DFT results

Calculations on acetic acid adsorbed on bare Si(111), with adatoms and rest atoms (2×2) (coverage 0.65 per nm², reacted: 1 of its O on 1 Si, 1 of its C on 1 Si, inserted into a surface bond, and in the surface 1 Si-Si bond opened) with rev-vdW-DF2//r2SCAN+rVV10 (remark: the same calculation in r2SCAN+rVV10 missed its lab check; other products may be lower) yield an energy of reactive adsorption from the gas phase, negative for exothermic adsorption of -1.32 eV.

With RPBE-D3//r2SCAN+rVV10, we obtain for Sn(NMe2)4 adsorbed on hydroxylated monoclinic HfO2(001), with 7.6 bridging OH per nm² (coverage 0.95 per nm², reacted: SnC8H25N4 (with H from the surface, on Hf and O)) (remark: not checked against measurements; other products may be lower) an energy of reactive adsorption from the gas phase, negative for exothermic adsorption of -2.05 eV.